- surface reaction MoCl3(ads) → MoCl2(ads) + Cl(ads) on the Mo/N-terminated (001) plane of β-Mo2N: rev-vdW-DF2 d_TS(Mo-Cl), breaking bond 3.16 Å, modulus of the imaginary harmonic frequency of the transition structure on a rigid slab 30 cm^-1, net Bader charge of the adsorbate at the transition state -1.07 e, E_ZPE(TS) − E_ZPE(IS) 0.00 eV
- the reaction MoOCl4* → MoOCl3* + Cl* on Mo(110) precovered with 5.3 O per nm², 1.12 nm² cell: rev-vdW-DF2 (remark: the layer rearranges into a higher form than its reference, and a lower one may exist) d_TS(Mo-Cl), breaking bond 2.85 Å, modulus of the imaginary harmonic frequency of the transition structure on a rigid slab 24 cm^-1, net Bader charge of the adsorbate at the transition state -2.08 e, E_ZPE(TS) − E_ZPE(IS) 0.00 eV